Crystal & Symmetry & Case & Method & Result \\
\hline
Nb2Mo3 & P4/mmm & neutral Mo vacancy (site 2 of 4), 40-atom cell & BEEF-vdW & density of states within about 0.4 eV of the Fermi level 0.703 states/eV per atom \\
Ag2Te2S & P-1, No. 2 & Bi at the Te position (next to 3 Ag and 1 Te), 1 out of 12 & HSE06 & density of states within about 0.4 eV of the Fermi level 0.319 states/eV per atom \\
MnIrCoGe & F-43m, No. 216 & - & rVV10 & density of states within about 0.4 eV of the Fermi level 0.377 states/eV per atom; spin polarisation near the Fermi level 48.34 %; largest spin moment on one atom 3.225 μB \\
IrRhZnGa & F-43m, No. 216 & - & WC & density of states within about 0.4 eV of the Fermi level 0.275 states/eV per atom \\
Hf2TiTe6 & P-3m1, No. 164 & - & SCAN & density of states within about 0.4 eV of the Fermi level 0.325 states/eV per atom \\
La3GeS2 & P-3m1, No. 164 & - & r2SCAN & density of states within about 0.4 eV of the Fermi level 0.427 states/eV per atom \\
In3NAsSb & Imm2 & Cd substituting for In (site 1 of 3), 1 in 15 & HSE06 & density of states within about 0.4 eV of the Fermi level 0.108 states/eV per atom \\
Sc2HfP2 & P4/mbm, No. 127 & - & HSE06 & density of states within about 0.4 eV of the Fermi level 0.539 states/eV per atom \\
AgSnF6 & P-1 & neutral F interstitial, 32-atom cell & HSE06 & density of states within about 0.4 eV of the Fermi level 0.274 states/eV per atom \\
Hf2Ti2Al3 & Cmmm, No. 65 & neutral Al-on-Hf antisite defect, simulation box of 28 atoms & LDA & density of states within about 0.4 eV of the Fermi level 0.671 states/eV per atom \\
Ni7Ag2 & P-31m & - & BEEF-vdW & density of states within about 0.4 eV of the Fermi level 1.453 states/eV per atom; spin polarisation near the Fermi level -66.66 %; largest spin moment on one atom 0.618 μB \\
Ag7Al & C2/m, No. 12 & - & r2SCAN & density of states within about 0.4 eV of the Fermi level 0.281 states/eV per atom \\
Nb5Ir7 & Pmm2, No. 25 & neutral vacancy on the Nb sublattice (site 1 of 3), simulation box of 24 atoms & HSE06 & density of states within about 0.4 eV of the Fermi level 0.607 states/eV per atom \\
MgPtPdAu & Pmmm, No. 47 & - & SOGGA11 & density of states within about 0.4 eV of the Fermi level 0.608 states/eV per atom \\
TaMo3S7Se & P3m1 & Br substituting for S (site 3 of 7), 1 in 28 & r2SCAN & density of states within about 0.4 eV of the Fermi level 0.119 states/eV per atom \\
Zr5Si4 & P63/mcm, No. 193 & - & LDA & density of states within about 0.4 eV of the Fermi level 0.529 states/eV per atom \\
PtNi3GeSi3 & R3 & neutral Si vacancy, 32-atom cell & r2SCAN & density of states within about 0.4 eV of the Fermi level 0.348 states/eV per atom \\
AgPdAuSn4 & P2/m, No. 10 & - & MS-PBEl & density of states within about 0.4 eV of the Fermi level 0.372 states/eV per atom \\
Ti3HfCN3 & Pm-3m, No. 221 & neutral vacancy on the N sublattice, simulation box of 32 atoms & PBEsol & density of states within about 0.4 eV of the Fermi level 0.360 states/eV per atom \\
AgAl2Te4 & P-42m, No. 111 & neutral vacancy on the Ag sublattice, simulation box of 28 atoms & optB88-vdW & density of states within about 0.4 eV of the Fermi level 0.218 states/eV per atom \\
ThSiSe & I4/mmm, No. 139 & Sb at the Si position, 1 out of 10 & PBEsol & density of states within about 0.4 eV of the Fermi level 0.246 states/eV per atom \\
Ba2CuGa3Ge4 & P-4m2 & - & r2SCAN & density of states within about 0.4 eV of the Fermi level 0.289 states/eV per atom \\
MgSc2Ni & P4/mmm & neutral Sc-on-Ni antisite, 32-atom cell & HISS & density of states within about 0.4 eV of the Fermi level 0.516 states/eV per atom \\
AlB2-type ZrB2 & P6/mmm & Fe substituting for Zr, 1 in 8 & PBEsol+SOC & density of states within about 0.4 eV of the Fermi level 0.190 states/eV per atom; net spin moment of the cell 3.091 μB; largest spin moment on one atom 2.680 μB; largest orbital moment on one atom, in size 0.074 μB \\
Zr3Nb2MoN6 & P-6m2, No. 187 & W at the Nb position, 1 out of 8 & r2SCAN+SOC & density of states within about 0.4 eV of the Fermi level 0.422 states/eV per atom \\
Co5Ni6Cu & Cmmm, No. 65 & Fe at the Co position (site 2 of 3), 1 out of 15 & r2SCAN+rVV10 & density of states within about 0.4 eV of the Fermi level 0.807 states/eV per atom; spin polarisation near the Fermi level -67.57 %; net spin moment of the cell 41.48 μB; largest spin moment on one atom 3.051 μB \\
L12 NbRu3 & - & Ta at the Nb position, 1 out of 8 & HISS & density of states within about 0.4 eV of the Fermi level 0.796 states/eV per atom \\
cubic perovskite KCuF3 & - & - & r2SCAN+D4 & density of states within about 0.4 eV of the Fermi level 0.341 states/eV per atom \\
KVS2O8 & C2/m, No. 12 & neutral vanadium interstitial, simulation box of 36 atoms & PBEsol & density of states within about 0.4 eV of the Fermi level 0.267 states/eV per atom; spin polarisation near the Fermi level 99.99 %; net spin moment of the cell 11 μB; largest spin moment on one atom 2.303 μB \\
LaZnSn & P63/mmc, No. 194 & Zr at the La position (site 1 of 2), 1 out of 12 & r2SCAN+SOC & density of states within about 0.4 eV of the Fermi level 0.313 states/eV per atom \\
Sr5Ag3 & Fmmm, No. 69 & Ba at the Sr position (4-fold site), 1 out of 20 & r2SCAN+SOC & density of states within about 0.4 eV of the Fermi level 0.692 states/eV per atom \\
YRhInGa4 & P4/mmm, No. 123 & - & r2SCAN+SOC & density of states within about 0.4 eV of the Fermi level 0.277 states/eV per atom \\